Compound	Symmetry	System	Method	Remark	Result
wurtzite AlN	P63mc	Ge on Al's site next to Hf on Al's site, charge -2	DFT (r2SCAN)	such values missed their lab check	initial-state N 1s core-level binding energy shift relative to the pristine crystal for an atom 2.1 Å from the defect center -2.32 eV; initial-state N 1s core-level binding energy shift relative to the pristine crystal for an atom 2.2 Å from the defect center -0.88 eV; N 1s core-electron binding energy shift ΔCEBE referenced to defect-free bulk (initial-state model, mean of 2 atoms at a distance of 2.7 Å from the defect centre) -1.08 eV; initial-state N 1s core-level binding energy shift relative to the pristine crystal for an atom 3.0 Å from the defect center -0.88 eV; initial-state N 1s core-level binding energy shift relative to the pristine crystal for an atom 3.1 Å from the defect center -0.99 eV; initial-state N 1s core-level binding energy shift relative to the pristine crystal for an atom 3.4 Å from the defect center -1.36 eV
GaN	-	interstitial nickel atom (Niᵢ), charge state 0	DFT (r2SCAN)	such values missed their lab check	initial-state N 1s core-level binding energy shift relative to the pristine crystal for an atom 3.3 Å from the defect center 0.20 eV; initial-state ΔEB(N 1s), defective minus perfect crystal, for a single atom 3.5 Å from the defect centre (lower signed value of 2 site types there) 0.07 eV; N 1s BE(defective) − BE(pristine), initial state only, single atom, higher-valued of 2 kinds of site at 3.5 Å from the defect centre 0.20 eV